Simulation summary

[r2SCAN+SOC] Mg2LaZn2 in I4/mmm: formation energy = -0.26 eV per atom
[OFR2] tetragonal Mg2Co2Si in P4/mbm, no. 127 (remark: doubtful: it includes the strain energy of another functional's geometry): formation energy = -0.20 eV per atom
[DFT-HSE06] orthorhombic Fe2CoNi3 in Cmmm, no. 65, neutral Va_{Co} defect, 36-atom supercell, referenced to the pure elements (remark: doubtful: it includes the strain energy of another functional's geometry): E_f = 2.01 eV
[DFT-r2SCAN] triclinic Mg2Hg3Zn2Te7 in P1, no. 1, Al_{Zn} defect (site 1 of 2), 1 of 4 replaced: a = 4.584 Å, unit cell dimension b = 10.15 Å, lattice parameter c = 11.10 Å, average distance from the dopant site to its 4 nearest neighbors = 2.678 Å, atomic volume change ΔΩ/Ω0 = 1.497 %
[DFT (LDA)] hexagonal CaNi3Si2 in P6/mmm, no. 191, neutral N_{i} defect, 36-atom supercell, referenced to the pure elements (remark: doubtful: it includes the strain energy of another functional's geometry): E_f = -0.91 eV
[HISS] trigonal CuRhF6 in P-31c, no. 163, neutral Rh_{Cu} defect, 48 atoms per supercell: theoretical max. energy gap near EF = 1.716 eV, theoretical occupied-unoccupied gap = 1.716 eV, net magnetic moment of the simulation cell (spin only) = 10 μB, maximum spin magnetic moment on a single atom = 1.283 μB
[DFT-HSE06] BeGePAs in Cc, Sb substituting for P, 1 in 8: theoretical max. energy gap near EF = 1.273 eV, theoretical occupied-unoccupied gap = 1.273 eV
[WC] ScZrZn3, thin film exposing the (010) face, ≈13-Å-thick layer, indices in the ordered crystal's lattice basis: density of electronic states g(E) within roughly 0.2 eV on either side of the Fermi level = 0.894 states/eV per atom
[DFT-r2SCAN] MgAg2Cu in I-4m2: a = 3.959 Å, lattice parameter c = 8.149 Å, theoretical density = 7.894 g/cc, mean distance to the closest neighbouring atom = 2.800 Å, minimum interatomic distance = 2.800 Å
[PET-OMat-S (machine-learned potential)] tetragonal TiAuAl2 in P4/mmm, no. 123: bulk modulus B0 = 121 GPa
[PET-OMat-S (machine-learned potential)] orthorhombic CoRuPt2Ni3 in Imm2, no. 44: modulus of rigidity (Hill average) = 94.55 GPa, modulus of elasticity (Hill average) = 246.8 GPa, ω_max(Γ) of the simulation cell = 239.7 cm⁻¹, energy relative to the composition-weighted average of CoPt3Ni3 and CoRu3Ni3 in their Imm2 forms = 3.114 meV atom⁻¹, Poisson's ratio (Hill) = 0.305, isotropic aggregate VP = 4.994 km s⁻¹
[DFT-r2SCAN] Ba2Zn2PBiO in P1: cell volume per atom = 24.5 Å³ per atom